First-principles data

At the transition-state theory on r2SCAN+rVV10 level, GeCl4 adsorbed on dried amorphous SiO2, with strained, exposed Si and 1.4 free OH per nm² (1.45 nm² cell, gas at 10 Pa) (remark: not checked against measurements; one patch of a glass that a learned potential made; the slab has a lower form) shows a log10 of the equilibrium site occupancy (fraction of sites) by the intact molecule at 250 °C, neglecting reactions of -7.4.